formula, space group, case, method, result
Sn2(SO4)3, "P-1, no. 2", "F_O center, 2i site at (0.32, 0.39, 0.86)", HSE06, (+/-) defect level above the top of the valence band 2.42 eV; (+/-) defect level below the bottom of the conduction band 2.20 eV
Ti3Sn7O20, "Cmmm, no. 65", "Cr_Sn center, 4l site at (0, 0.5, 0.1)", r²SCAN with HSE06 band edges, (2+/+) defect level above the top of the valence band 0.51 eV; (2+/+) defect level below the bottom of the conduction band 3.20 eV; (+/0) defect level above the top of the valence band 1.19 eV; (+/0) defect level below the bottom of the conduction band 2.52 eV; (0/-) defect level above the top of the valence band 1.74 eV; (0/-) defect level below the bottom of the conduction band 1.97 eV
w-AlN, -, P_Al center, r²SCAN with HSE06 band edges, (2+/0) defect level above the top of the valence band 4.08 eV; (2+/0) defect level below the bottom of the conduction band 1.52 eV; (0/2-) defect level above the top of the valence band 4.80 eV; (0/2-) defect level below the bottom of the conduction band 0.80 eV
rhombohedral perovskite BiAlO3, -, Si_Al center, r²SCAN with HSE06 band edges, (+/0) defect level above the top of the valence band 4.14 eV; (+/0) defect level below the bottom of the conduction band 0.00 eV